DFT results

Q: What does PBEsol on HSE06 bands+SOC give for AlInS3 in R3m ((0001)-plane biaxial strain: +0.75%)?
A: The mean mobility of electrons over crystal directions at 300 K is 183.9 cm² V⁻¹ s⁻¹, the electron mobility at 300 K averaged over directions in the strained plane is 201.2 cm² V⁻¹ s⁻¹ and the 300 K electron mobility, perpendicular to the plane of strain is 149.5 cm² V⁻¹ s⁻¹.

Task: estimate the PBEsol result for zinc-blende BeSe in F-43m (shear strain of +4.5% between the [001] and [110] directions).
Answer: minimum optical phonon frequency ω_min at the Γ point (imaginary modes negative) 495.1 cm^-1, directionally averaged lattice thermal conductivity κ_L at 300 K 102.3 W/m-K and average lattice thermal conductivity of the isotopically pure crystal at 300 K 236.7 W/m-K